melt-quenched amorphous InGaZnO4 (quench rate 3 K/ps), Ga atom (bonded to 5 O; 3.00 Å from the defect) at an O vacancy holding one H (charge -1; as H on metal; the missing O was bonded to 2 Ga and 2 Zn; nearest metals Ga at 1.6 Å, Zn at 1.7 Å, Zn at 2.0 Å, Ga at 2.5 Å and Zn at 3.4 Å) | r²SCAN (remark: such values missed their lab check; a learned potential made the glass; it may ionize in a larger cell; metals trap two of the electrons, and in HSE06 such forms are almost never as stable as charge +1) | ⁷¹Ga quadrupolar coupling constant C_Q -15.7 MHz | EFG tensor asymmetry 0.65
amorphous Ga-Zn oxide (Ga:Zn = 5:1), Ga atom (bonded to 5 O; to 4 O without the defect; 2.29 Å from the defect) (the lower in coupling of 2 such) at interstitial H (charge -1; as a hydroxyl; nearest metals Ga at 2.3 Å, Ga at 2.3 Å, Zn at 3.0 Å, Ga at 3.0 Å and Ga at 3.1 Å) | HSE06 on r2SCAN geometries (remark: such values missed their lab check; a learned potential made the glass; the structure isn't a minimum in HSE06; metals trap two of the electrons) | ⁷¹Ga quadrupolar coupling constant C_Q -26.6 MHz
amorphous indium gallium zinc oxide with an atomic ratio of In:Ga:Zn = 2:3:1, Ga atom (bonded to 4 O; 3.65 Å from the defect) at interstitial H (charge -1; as H on metal; nearest metals Zn at 1.6 Å, Ga at 1.7 Å, Ga at 3.2 Å, Ga at 3.5 Å and Zn at 3.6 Å) | r²SCAN (remark: such values missed their lab check; a learned potential made the glass; usually not the lowest form at this charge) | ⁷¹Ga quadrupolar coupling constant C_Q 23.3 MHz | EFG tensor asymmetry 0.78
amorphous In-Ga-Zn oxide (In:Ga:Zn = 3:1:1), Ga atom (bonded to 4 O; 3.72 Å from the defect) at interstitial H (charge -1; as a hydroxyl; nearest metals Ga at 2.4 Å, In at 2.5 Å, In at 2.6 Å, Ga at 2.9 Å and In at 3.1 Å) | HSE06 on r2SCAN geometries (remark: such values missed their lab check; a learned potential made the glass; it may ionize in a larger cell; metals trap two of the electrons, and in HSE06 such forms are almost never as stable as charge +1; includes a lasting rearrangement of the glass) | ⁷¹Ga quadrupolar coupling constant C_Q -22.4 MHz
a-Ga-Zn-O (cation ratio Ga:Zn = 1:5), Ga atom (with a share of the trapped electrons; neighbours O at 1.87, 1.90 and 1.94 Å; nearest metal Ga at 2.51 Å; 1.76 Å from the defect) at an O vacancy (charge 0; the missing O was bonded to 2 Ga and 1 Zn; nearest metals Ga at 1.6 Å, Ga at 1.8 Å, Zn at 2.5 Å, Zn at 3.0 Å and Zn at 3.4 Å) | HSE06 on r2SCAN geometries (remark: such values missed their lab check; a learned potential made the glass) | ⁷¹Ga quadrupolar coupling constant C_Q -14.1 MHz | EFG tensor asymmetry 0.27
a-In-Ga-O (cation ratio In:Ga = 1:1), Ga atom (neighbours O at 1.89, 1.90, 1.92 and 1.92 Å; H at 1.74 Å; nearest metal In at 2.97 Å; 1.74 Å from the defect) at interstitial H (charge -1; as H on metal; nearest metals Ga at 1.7 Å, In at 1.9 Å, Ga at 2.9 Å, Ga at 3.0 Å and In at 3.5 Å) | HSE06 on r2SCAN geometries (remark: such values missed their lab check; a learned potential made the glass; usually not the lowest form at this charge) | ⁷¹Ga quadrupolar coupling constant C_Q 10.2 MHz | EFG tensor asymmetry 0.33
amorphous indium gallium zinc oxide with an atomic ratio of In:Ga:Zn = 3:2:1, Ga atom (bonded to 4 O; 3.39 Å from the defect) at an O vacancy holding one H (charge -1; as H on metal; the missing O was bonded to 2 In and 1 Ga; nearest metals In at 1.9 Å, In at 2.1 Å, Ga at 2.4 Å, Ga at 3.3 Å and Ga at 3.4 Å) | LAK on r2SCAN geometries (remark: such values missed their lab check; a learned potential made the glass; it may ionize in a larger cell; metals trap two of the electrons, and in HSE06 such forms are almost never as stable as charge +1) | ⁷¹Ga quadrupolar coupling constant C_Q 23.7 MHz
amorphous In-Ga-Zn oxide (In:Ga:Zn = 2:1:3), Ga atom (neighbours O at 1.85, 1.86 and 1.90 Å; H at 1.57 Å; nearest metal Zn at 3.03 Å; 1.57 Å from the defect) at an O vacancy holding one H (charge +1; as H on metal; the missing O was bonded to 1 Ga and 2 Zn; nearest metals Ga at 1.8 Å, Zn at 1.9 Å, Zn at 2.1 Å, Zn at 2.9 Å and Ga at 3.3 Å) | LAK on r2SCAN geometries (remark: such values missed their lab check; a learned potential made the glass) | ⁷¹Ga quadrupolar coupling constant C_Q 17.9 MHz | EFG tensor asymmetry 0.85
a-In-Ga-O (cation ratio In:Ga = 1:2), Ga atom (bonded to 4 O; 3.87 Å from the defect) at an O vacancy holding one H (charge +1; as H on metal; the missing O was bonded to 3 Ga; nearest metals Ga at 1.7 Å, Ga at 1.9 Å, Ga at 2.2 Å, In at 3.2 Å and Ga at 3.7 Å) | LAK on r2SCAN geometries (remark: such values missed their lab check; a learned potential made the glass; includes a lasting rearrangement of the glass) | ⁷¹Ga quadrupolar coupling constant C_Q -17.1 MHz
a-Ga-Zn-O (cation ratio Ga:Zn = 2:1), Ga atom (bonded to 5 O; 3.30 Å from the defect) at an O vacancy holding one H (charge +1; as H on metal; the missing O was bonded to 2 Ga and 1 Zn; nearest metals Ga at 1.7 Å, Zn at 2.0 Å, Ga at 2.5 Å, Zn at 2.9 Å and Ga at 3.1 Å) | LAK on r2SCAN geometries (remark: such values missed their lab check; a learned potential made the glass; includes a lasting rearrangement of the glass) | ⁷¹Ga quadrupolar coupling constant C_Q 17.3 MHz
a-In-Ga-O (cation ratio In:Ga = 1:5), Ga atom (bonded to 4 O; 2.83 Å from the defect) at interstitial H (charge -1; as a hydroxyl; nearest metals Ga at 2.6 Å, Ga at 2.7 Å, Ga at 2.8 Å, Ga at 2.9 Å and Ga at 3.0 Å) | HSE06 on r2SCAN geometries (remark: such values missed their lab check; a learned potential made the glass; metals trap two of the electrons, and in HSE06 such forms are almost never as stable as charge +1; includes a lasting rearrangement of the glass) | ⁷¹Ga quadrupolar coupling constant C_Q 25.6 MHz
Ga2O3 in the amorphous state, Ga atom (bonded to 4 O; 2.84 Å from the defect) at an O vacancy with one H 2.5 Å away (charge -1; as H on metal; the missing O was bonded to 3 Ga; the metals nearest to the vacant site are Ga at 1.1 Å, Ga at 1.6 Å, Ga at 2.5 Å, Ga at 3.1 Å and Ga at 3.4 Å) | HSE06 on r2SCAN geometries (remark: such values missed their lab check; a learned potential made the glass; metals trap two of the electrons) | ⁷¹Ga quadrupolar coupling constant C_Q -20.5 MHz
amorphous indium gallium zinc oxide with an atomic ratio of In:Ga:Zn = 1:3:6, Ga atom (bonded to 4 O; 3.34 Å from the defect) at an O vacancy (charge 0; the missing O was bonded to 1 Ga and 3 Zn; nearest metals Zn at 1.4 Å, Ga at 1.6 Å, Zn at 2.4 Å, Zn at 2.6 Å and Zn at 3.3 Å) | LAK on r2SCAN geometries (remark: such values missed their lab check; a learned potential made the glass; includes a lasting rearrangement of the glass) | ⁷¹Ga quadrupolar coupling constant C_Q 15.7 MHz
a-Ga-Zn-O (cation ratio Ga:Zn = 1:2), Ga atom (bonded to 4 O; 3.04 Å from the defect) at an O vacancy (charge 0; the missing O was bonded to 1 Ga and 2 Zn; nearest metals Ga at 1.5 Å, Zn at 1.5 Å, Zn at 1.9 Å, Ga at 3.0 Å and Zn at 3.3 Å) | LAK on r2SCAN geometries (remark: such values missed their lab check; a learned potential made the glass) | ⁷¹Ga quadrupolar coupling constant C_Q -8.1 MHz
amorphous indium gallium zinc oxide with an atomic ratio of In:Ga:Zn = 1:3:2, Ga atom (bonded to 4 O; 3.77 Å from the defect) at an O vacancy (charge 0; the missing O was bonded to 2 Ga and 1 Zn; nearest metals Ga at 1.5 Å, Ga at 1.6 Å, Zn at 1.9 Å, Ga at 3.5 Å and Zn at 3.5 Å) | HSE06 on r2SCAN geometries (remark: such values missed their lab check; a learned potential made the glass) | ⁷¹Ga quadrupolar coupling constant C_Q -11.7 MHz
amorphous indium gallium zinc oxide with an atomic ratio of In:Ga:Zn = 1:4:1, Ga atom (bonded to 4 O; 3.53 Å from the defect) at an O vacancy holding one H (charge -1; as H on metal; the missing O was bonded to 1 In and 2 Ga; nearest metals Ga at 1.8 Å, Ga at 2.0 Å, In at 2.5 Å, Zn at 3.3 Å and Ga at 3.4 Å) | HSE06 on r2SCAN geometries (remark: such values missed their lab check; a learned potential made the glass; it may ionize in a larger cell; metals trap two of the electrons, and in HSE06 such forms are almost never as stable as charge +1) | ⁷¹Ga quadrupolar coupling constant C_Q -22.4 MHz
amorphous indium gallium zinc oxide with an atomic ratio of In:Ga:Zn = 1:1:2, Ga atom (bonded to 4 O; 3.27 Å from the defect) at an O vacancy holding two H (charge +2; as one H on metal and a hydroxyl; the missing O was bonded to 2 In and 2 Zn; nearest metals Zn at 1.9 Å, In at 2.2 Å, In at 2.5 Å, Zn at 2.6 Å and Ga at 3.3 Å) | HSE06 on r2SCAN geometries (remark: such values missed their lab check; a learned potential made the glass) | ⁷¹Ga quadrupolar coupling constant C_Q 15.2 MHz
a-In-Ga-O (cation ratio In:Ga = 2:1), Ga atom (bonded to 4 O; 2.47 Å from the defect) at an O vacancy (charge +2; the missing O was bonded to 3 In and 1 Ga; nearest metals In at 2.4 Å, Ga at 2.5 Å, In at 2.5 Å, In at 2.6 Å and Ga at 3.3 Å) | r²SCAN (remark: such values missed their lab check; a learned potential made the glass; includes a lasting rearrangement of the glass; the sign means little, as η is near 1) | ⁷¹Ga quadrupolar coupling constant C_Q 14.8 MHz | EFG tensor asymmetry 0.96
a-Ga-Zn-O (cation ratio Ga:Zn = 1:1), Ga atom (bonded to 4 O; 3.09 Å from the defect) at an O vacancy (charge 0; the missing O was bonded to 2 Ga and 1 Zn; nearest metals Zn at 1.4 Å, Ga at 1.7 Å, Ga at 3.0 Å, Ga at 3.1 Å and Ga at 3.4 Å) | r²SCAN (remark: such values missed their lab check; a learned potential made the glass) | ⁷¹Ga quadrupolar coupling constant C_Q 20.7 MHz | EFG tensor asymmetry 0.13
amorphous indium gallium zinc oxide with an atomic ratio of In:Ga:Zn = 1:2:1, Ga atom (bonded to 5 O at 1.82 to 2.01 Å), undefected host, quenched structure no. 8 | HSE06 on r2SCAN geometries (remark: such values missed their lab check; a learned potential made the glass) | ⁷¹Ga quadrupolar coupling constant C_Q -19.2 MHz